HSE06 predicts that trigonal Sr4B2O6BrCl (space group P3m1, no. 156) has a computed smallest direct gap of 4.690 eV and a hole mass (harmonic mean over directions) of 1.422 m_e.
HSE06 gives trigonal TiZrPtSe6 (space group P312, no. 149) a computed smallest direct gap of 1.235 eV.
B3LYP gives tetragonal KRbRuO2Cl4 (space group I-4m2, no. 119) a computed smallest direct gap of 3.438 eV.
PBE0+SOC gives rhombohedral Cd4ZnSe2Te3 (space group R3m, no. 160) a computed smallest direct gap of 1.418 eV.